crystal; space group; system; method; electron affinity (EA) [eV]
VSrO3; P2_1/m; (001) facet, O termination above Sr, from the bulk band edges; r2SCAN+U; 2.62